Calculated properties

With DFT (r2SCAN), we obtain for LaNiAs2 (I-4m2) a volume of 20.5 Å³ per atom. Calculations on hexagonal PdTi2C (No. 194) with DFT (r2SCAN) yield a formation energy of -0.76 eV per atom. With hybrid DFT (HSE06), we obtain for trigonal CsTaP2O8 (No. 164) a calculated band gap of 4.89 eV. With r2SCAN+rVV10, we obtain for hexagonal BaAlO4B (No. 174) a bulk modulus of 134 GPa.